First-principles data

compound	system	theory	remark	result
boron at the coincidence interface joining the (111) face of copper to the tantalum-terminated (0001) face of trigonal Ta2N	one solute atom per 0.72 nm², matched at 13:9 surface cells, rotated by 13.9°, Ta2N strained by -1.2% and -1.2%	RPBE	the same calculation in r2SCAN missed its lab check; an idealized interface, with no sites tried inside the Ta2N; the conductor would break within itself first	solute-induced change in the work of separation per solute atom in the Rice-Wang model, solute on the Cu side after fracture (negative = embrittling) 0.92 eV
interfacial Hf in the Mo(110)/Ti-TiN(111) coincidence interface (Ti-terminated TiN)	one solute atom per 0.98 nm², matched at 14:13 surface cells, rotated by 0.8°, TiN strained by 0.2% and -2.7%	DFT (r2SCAN)	this method missed its lab check; an idealized interface, with no sites tried inside the TiN	solute-induced change in the work of separation per solute atom in the Rice-Wang model, solute on the Mo side after fracture (negative = embrittling) -0.88 eV; W_sep(segregated) − W_sep(clean), solute on the Mo free surface -0.14 J m⁻²
cobalt atom replacing rhodium at the Σ3 [1-10](112) symmetric tilt grain boundary in RhAl of CsCl type	one solute atom per 0.87 nm²	DFT (r2SCAN)	not checked against measurements	Rice-Wang change in cleavage work per impurity atom (negative when embrittling), impurity at its minimum-energy site on either cleaved surface 0.26 eV; change in the Griffith work of interfacial separation due to the solute (most stable site on either fracture surface) 0.05 J m⁻²; surface binding energy of the solute with respect to a substitutional site in bulk RhAl, most stable site on either fracture surface, negative for binding 0.09 eV
Cu-site W at the Al-terminated θ-CuAl2(001)–BLG coincidence interface	one solute atom per 1.08 nm², matched at 3:20 surface cells, rotated by 15°, graphene strained by 3.5% and -0.4%	rev-vdW-DF2	the same calculation in r2SCAN missed its lab check; an idealized interface, with no sites tried inside the graphene	Rice-Wang strengthening energy per solute atom (positive = strengthening, negative = embrittling), solute remaining on the CuAl2 surface -0.02 eV
S at the Σ5 symmetric tilt grain boundary on the (310) plane with [001] tilt axis in fcc Au	one solute atom per 0.54 nm²	RPBE	only its sign in r2SCAN was checked against measurements	Rice-Wang change in cleavage work per impurity atom (negative when embrittling), impurity at its minimum-energy site on either cleaved surface -1.15 eV
Al_Ta at the (11-21) twin boundary of WC-type TaN	one solute atom per 0.66 nm²	RPBE	not checked against measurements	Rice-Wang change in cleavage work per impurity atom (negative when embrittling), impurity at its minimum-energy site on either cleaved surface -2.23 eV
Mn substituting for Si at the coincidence interface of C54 TiSi2(001) with Ti-terminated TiN(111)	one solute atom per 1.38 nm², matched at 7:19 surface cells, rotated by 4.2°, TiN strained by -3.1% and -3.6%, with a the shortest axis and c the longest	RPBE	the same calculation in r2SCAN missed its lab check; an idealized interface, with no sites tried inside the TiN; may depend strongly on the coverage; the host has moments that may be an artifact; the interface was relaxed in a higher electronic state; the conductor would break within itself first	Rice-Wang strengthening energy per solute atom (positive = strengthening, negative = embrittling), solute remaining on the TiN surface 1.13 eV
TiSi2 (Strukturbericht C54), (131) twin boundary, Mg on Si site	one solute atom per 0.73 nm², with a the shortest axis and c the longest	DFT (PBEsol)	not checked against measurements	Rice-Wang change in cleavage work per impurity atom (negative when embrittling), impurity at its minimum-energy site on either cleaved surface -1.01 eV